r²SCAN predicts that HMnOCl [Cmc21] has a formation enthalpy of -1.53 eV per atom.
PBEsol gives tetragonal ordered Cd0.6Zn0.4Te [I-4m2] a formation enthalpy of -0.38 eV per atom.
HSE06 predicts that CaNiSi3 [Cmmm] has a formation enthalpy of -0.47 eV per atom.
WC predicts that Au5AgP [P4/mmm] (remark: doubtful: it includes the strain energy of another functional's geometry) has a formation enthalpy of 0.11 eV per atom.
PBEsol gives orthorhombic Ca4NiCu3 [Pmm2] a formation enthalpy of -0.10 eV per atom.
r²SCAN+rVV10 predicts that Nb4Ru5Ag [C2/m] has a formation enthalpy of -0.14 eV per atom.
PET-MAD-S 1.6 (machine-learned potential) gives Ti4Nb5 [P-3m1] a formation enthalpy of 0.07 eV per atom.
LDA predicts that monoclinic ordered AgSr0.5Ca0.5MgSiN3 [C2] (remark: doubtful: it includes the strain energy of another functional's geometry) has a formation enthalpy of -1.13 eV per atom.
AM05 gives orthorhombic BaLa3Te4 [Cmmm] (remark: doubtful: it includes the strain energy of another functional's geometry) a formation enthalpy of -1.60 eV per atom.
SevenNet-l3i5 (machine-learned potential) predicts that rhombohedral Cu2ScInO4 [R-3m] has a formation enthalpy of -1.76 eV per atom.
LDA predicts that rhombohedral Pb3Sn2O7 [R-3c] (remark: doubtful: it includes the strain energy of another functional's geometry) has a formation enthalpy of -1.53 eV per atom.
r²SCAN predicts that hexagonal La3RuGa2Zn3 [P-62m] has a formation enthalpy of -0.45 eV per atom.
PET-OMAD-S (machine-learned potential) predicts that Pb4Zn4Se2Te3S3 [Pm] has a formation enthalpy of -0.39 eV per atom.
PBEsol predicts that cubic ordered KTa0.5Nb0.5O3 [Fm-3m] has a formation enthalpy of -2.67 eV per atom.
PBEsol predicts that monoclinic Au5InF8 [C2/m] (remark: doubtful: it relaxed to a cell whose proportions differ from the given one's by over 8%) has a formation enthalpy of -0.94 eV per atom.
PBEsol gives monoclinic V3NiCo4Si4 [Pm] a formation enthalpy of -0.58 eV per atom.
SevenNet-0+D3(BJ) (machine-learned potential) predicts that orthorhombic Ga4BAs2Sb3 [Imm2] has a formation enthalpy of -0.02 eV per atom.
MACE-MPA-0 (machine-learned potential) predicts that trigonal HfSc3Zn8 [P3m1] has a formation enthalpy of -0.30 eV per atom.
As measured, MgNi2 (P63/mmc) has a formation enthalpy of -55.2 kJ/mol. PBEsol predicts that MgNi2 [Fd-3m] has a formation enthalpy of -0.19 eV per atom.
RPA@PBEsol gives cubic Ni2CoSn [F-43m] (remark: doubtful: it includes the strain energy of another functional's geometry) a formation enthalpy of -0.03 eV per atom.
PET-OMat-S (machine-learned potential) gives Ta3Cr5 [Cmmm] a formation enthalpy of 0.03 eV per atom.
LDA predicts that PdSi2 [C2/m] (remark: doubtful: it includes the strain energy of another functional's geometry) has a formation enthalpy of -0.24 eV per atom.
MACE-MPA-0 (machine-learned potential) predicts that monoclinic TaRe3S5Te3 [Pm] (remark: doubtful: it includes the strain energy of another functional's geometry) has a formation enthalpy of -0.37 eV per atom.
r²SCAN+D3(BJ) predicts that C10H6Cl2N2O4 [P-1] has a formation enthalpy of -0.32 eV per atom.